Simulation summary

initially bare CoSi2(111), ending in a Si-Co-Si trilayer, after adsorbing 3.6 F per nm², reaction 1/2 F2(g) → F(surface), 1.10 nm² surface cell by RPBE//r2SCAN+rVV10 (remark: not checked against measurements) -> mean reaction energy (from zero up to this coverage) -3.52 eV, mean reaction energy (from 0.9 per nm² up to this coverage) -3.54 eV
initially bare Mo(110), after adsorbing 14.3 F per nm², reaction F(g) → F(surface), 0.84 nm² cell by RPBE//r2SCAN+rVV10 (remark: r2SCAN+rVV10 missed its lab check) -> mean reaction energy (from zero up to this coverage) -4.51 eV
initially bare anatase TiO2(101), after replacing 7.8 O per nm² by S, reaction O(surface) + 1/2 S2(g) → S(surface) + 1/2 O2(g), 1.16 nm² cell by r2SCAN+rVV10 (remark: not checked against measurements) -> mean reaction energy (from zero up to this coverage) 2.20 eV
hydroxylated monoclinic HfO₂(001), with 7.6 bridging OH per nm², after replacing 0.9 OH per nm² by Br, reaction OH(surface) + 1/2 Br2(g) → Br(surface) + 1/2 O2(g) + 1/2 H2(g), 1.05 nm² surface cell by HSE06//r2SCAN+rVV10 (remark: not checked against measurements) -> mean reaction energy (from zero up to this coverage) 2.01 eV